First-principles data

Compound & Case & Method & Remark & Result \\
\hline
Se-substituted In2O3 (Ia-3, 3.12% of In atoms replaced, dopant density 9.5×10²⁰ cm⁻³) & periodic array of neutral dopants, site beside 6 O, at the undoped r2SCAN lattice, site symmetry 1, no spin-orbit coupling & HSE06 on r²SCAN geometries & not checked against measurements; another form is close in energy, and other methods may prefer it & theoretical mean energy of the second-lowest impurity band in the gap (above the valence band edge) 0.55 eV; theoretical bottom of the second-lowest impurity band in the gap (above the valence band edge) 0.41 eV; theoretical top of the second-lowest impurity band in the gap (above the valence band edge) 0.56 eV; filling of the second-lowest impurity band in the gap 100 %; share on Se of the second-lowest impurity band in the gap 17 %; share on Se's neighbors of the second-lowest impurity band in the gap 62 % \\
HfF4(-111) & reaction Hf(NMe2)* + F* + Ga(NMe2)3(g) → Hf(NMe2)2* + GaF(NMe2)2(g) at a top Hf atom (originally bonded to 6 F), 1.78 nm² cell & rev-vdW-DF2//r²SCAN+rVV10 & not checked against measurements; a state may be metastable & reaction energy of the ligand's uptake 0.22 eV \\